isolated neutral Cl–Fe atom pair, lowest state found, repulsive part of V(R), classical collision of moving Fe with stationary Cl, lab-frame projectile energy; scalar-relativistic r2SCAN (remark: not checked against measurements); nuclear stopping cross section (at 258 eV) 364 eV Å²; nuclear stopping cross section (at 773 eV) 656 eV Å²; nuclear stopping cross section (at 2575 eV) 1130 eV Å²; nuclear stopping cross section (at 7726 eV) 1590 eV Å²
Ru (P6_3/mmc), Nb replacing Ru at the coherent twin interface with (10-11) twin plane; PBEsol on r2SCAN geometries (remark: not checked against measurements; the reference site may not be converged); segregation energy (on the tighter site in the fault plane, negative if bound) 0.211 eV; segregation energy (on the lowest site near the fault, negative if bound) -0.407 eV